Q: What does r²SCAN+rVV10 give for amorphous silicon titanium aluminum boron oxide (Si$_{0.51}$Ti$_{0.23}$Al$_{0.21}$B$_{0.05}$O$_{1.87}$) (remark: a learned potential made the glass)?
A: The mass density (ρ) is 2.566 g cm⁻³, the Young modulus is 71.6 GPa, the cation coordination number (mean) is 4.17, the average bond length d$_{avg}$ is 1.705 Å and the formation energy is -3.04 eV/atom.

Task: estimate the r²SCAN+rVV10 result for amorphous (Hf$_{0.59}$Ti$_{0.31}$Si$_{0.1}$)O$_2$ (remark: a learned potential made the glass).
Answer: mass density (ρ) 7.066 g cm⁻³, Young modulus 129 GPa, cation coordination number (mean) 5.95, average bond length d$_{avg}$ 2.027 Å and formation energy -3.51 eV/atom

Q: What does r²SCAN with HSE06's shift give for amorphous Ge64Zr21Hf9Bi6 oxide (remark: a learned potential made the glass)?
A: The calculated Tauc bandgap E$_g$ is 4.87 eV and the n (λ = 633 nm) is 1.857.

Q: What does r²SCAN with HSE06's shift give for amorphous Si$_{22.5}$Ca$_{8.4}$Sr$_{6.7}$B$_{4.2}$O$_{41.9}$N$_{16.3}$ (remark: a learned potential made the glass)?
A: The calculated Tauc bandgap E$_g$ is 5.46 eV and the n (λ = 633 nm) is 1.720.

Task: estimate the r²SCAN with HSE06's shift result for amorphous SiC$_{0.099}$ (2.293 g/cm3) (remark: a learned potential made the glass; this method failed a lab check: refractive index).
Answer: n (λ = 633 nm) 4.017

Q: What does r²SCAN with HSE06's shift give for amorphous Si52Al25Zr23 oxide (remark: a learned potential made the glass)?
A: The calculated Tauc bandgap E$_g$ is 5.68 eV and the n (λ = 633 nm) is 1.653.

Q: What does r²SCAN with HSE06's shift give for amorphous Al67Sc33 oxide (remark: a learned potential made the glass)?
A: The calculated Tauc bandgap E$_g$ is 5.86 eV and the n (λ = 633 nm) is 1.820.

Task: estimate the r²SCAN+rVV10 result for amorphous Ti-Si-Ba-O (cation ratio Ti:Si:Ba = 84:10:6) (remark: a learned potential made the glass).
Answer: mass density (ρ) 3.827 g cm⁻³, Young modulus 106 GPa, cation coordination number (mean) 5.61, average bond length d$_{avg}$ 2.017 Å and formation energy -3.27 eV/atom

Task: estimate the r2SCAN result for Co-Fe-P glass (30 at.% Fe and 22 at.% P, balance Co) (remark: a learned potential made the glass).
Answer: mass density (ρ) 7.646 g cm⁻³, ⟨CN⟩ 12.1, average bond length d$_{avg}$ 2.516 Å and formation energy -0.154 eV/atom

Task: estimate the r²SCAN with HSE06's shift result for amorphous (Ti$_{0.5}$Si$_{0.34}$Zr$_{0.16}$)O$_2$ (remark: a learned potential made the glass).
Answer: calculated Tauc bandgap E$_g$ 4.35 eV and n (λ = 633 nm) 2.015

Q: What does r²SCAN with HSE06's shift give for amorphous Hf$_{29}$Al$_{3.5}$Mg$_{2.8}$O$_{61.4}$N$_{3.2}$ (remark: a learned potential made the glass)?
A: The calculated Tauc bandgap E$_g$ is 4.59 eV and the n (λ = 633 nm) is 2.071.

Q: What does r²SCAN+rVV10 give for amorphous titanium yttrium zirconium oxide (Ti$_{0.39}$Y$_{0.35}$Zr$_{0.26}$O$_{1.825}$) (remark: a learned potential made the glass)?
A: The mass density (ρ) is 4.821 g cm⁻³, the Young modulus is 124 GPa, the cation coordination number (mean) is 6.23, the average bond length d$_{avg}$ is 2.132 Å and the formation energy is -3.62 eV/atom.

Q: What does r²SCAN+rVV10 give for amorphous Si89Sr11 oxynitride with 33% N (remark: a learned potential made the glass)?
A: The mass density (ρ) is 2.736 g cm⁻³, the Young modulus is 98.7 GPa, the cation coordination number (mean) is 4.25, the average bond length d$_{avg}$ is 1.843 Å and the formation energy is -2.31 eV/atom.

Task: estimate the r²SCAN+rVV10 result for amorphous Si0.93Al0.07OxNy (N/(N+O) = 0.48) (remark: a learned potential made the glass).
Answer: mass density (ρ) 2.711 g cm⁻³, Young modulus 153 GPa, cation coordination number (mean) 3.99, average bond length d$_{avg}$ 1.697 Å and formation energy -1.94 eV/atom

Task: estimate the r²SCAN+rVV10 result for amorphous hafnium niobium tantalum oxide (Hf$_{0.52}$Nb$_{0.37}$Ta$_{0.11}$O$_{2.24}$) (remark: a learned potential made the glass).
Answer: mass density (ρ) 7.012 g cm⁻³, Young modulus 101 GPa, cation coordination number (mean) 6.07, average bond length d$_{avg}$ 2.044 Å and formation energy -3.28 eV/atom

Task: estimate the r²SCAN+rVV10 result for amorphous Te-Ge-S (18 at.% Ge and 11 at.% S, balance Te) (remark: a learned potential made the glass).
Answer: mass density (ρ) 5.189 g cm⁻³, Young modulus 19.7 GPa, ⟨CN⟩ 2.49, average bond length d$_{avg}$ 2.651 Å and formation energy 0.0310 eV/atom

Q: What does r²SCAN+D3 give for amorphous Te-Ge-Se-Si-As (18 at.% Ge, 11.7 at.% Se, 11 at.% Si and 6 at.% As, balance Te) (remark: a learned potential made the glass)?
A: The formation energy is -0.00991 eV/atom.

Task: estimate the r²SCAN+rVV10 result for amorphous Si$_{22.3}$Mg$_{11.1}$B$_{4.1}$Ca$_{3.7}$O$_{45.3}$N$_{13.5}$ (remark: a learned potential made the glass).
Answer: average bond length d$_{avg}$ 1.864 Å and formation energy -2.52 eV/atom

Q: What does r²SCAN+rVV10 give for amorphous Ge38Sb23Se39 (remark: a learned potential made the glass)?
A: The mass density (ρ) is 5.081 g cm⁻³, the Young modulus is 30.5 GPa, the ⟨CN⟩ is 3.05, the average bond length d$_{avg}$ is 2.558 Å and the formation energy is -0.0603 eV/atom.

Task: estimate the r2SCAN result for amorphous Ni68N32 (remark: a learned potential made the glass).
Answer: mass density (ρ) 7.089 g cm⁻³, ⟨CN⟩ 9.12, average bond length d$_{avg}$ 2.335 Å and formation energy 0.183 eV/atom

Task: estimate the a learned potential result for amorphous silicon strontium aluminum oxide (Si$_{0.54}$Sr$_{0.33}$Al$_{0.13}$O$_{1.605}$).
Answer: mass density (ρ) 3.165 g cm⁻³, atomic density 67.76 atoms/nm³ and mean coordination number (CN) of cations 4.997

Q: What does r²SCAN with HSE06's shift give for amorphous Se-Sb-Ge (31 at.% Sb and 18 at.% Ge, balance Se) (remark: a learned potential made the glass; this method failed a lab check: Tauc gap, between like materials)?
A: The calculated Tauc bandgap E$_g$ is 1.06 eV.

Q: What does r²SCAN+rVV10 give for amorphous aluminum niobium oxide (Al$_{0.71}$Nb$_{0.29}$O$_{1.79}$) (remark: a learned potential made the glass)?
A: The mass density (ρ) is 3.836 g cm⁻³, the Young modulus is 141 GPa, the cation coordination number (mean) is 5.02, the average bond length d$_{avg}$ is 1.877 Å and the formation energy is -3.08 eV/atom.

Task: estimate the a learned potential result for amorphous Te-As-Ge-Se (27 at.% As, 19 at.% Ge and 9.7 at.% Se, balance Te).
Answer: mass density (ρ) 5.019 g cm⁻³, atomic density 30.77 atoms/nm³ and ⟨r⟩ 2.72